Computed values

Q: What does r2SCAN + T-matrix and Boltzmann transport give for zinc replacing silicon (ZnSi) in 3C-SiC (F-43m) (defects of charge -2, ignoring scattering from mobile carriers) (remark: this method missed its lab check on dopants that give free carriers; the defect's scattering is probably a little low; may not be converged in the phonon mesh)?
A: The lattice thermal conductivity at 300 K (1e17 defects/cm³) is 503 W/(m K), the lattice thermal conductivity at 300 K (1e18 defects/cm³) is 485 W/(m K), the lattice thermal conductivity at 300 K (1e19 defects/cm³) is 406 W/(m K), the lattice thermal conductivity at 300 K (1e20 defects/cm³) is 245 W/(m K) and the lattice thermal conductivity at 300 K (1e21 defects/cm³) is 112 W/(m K).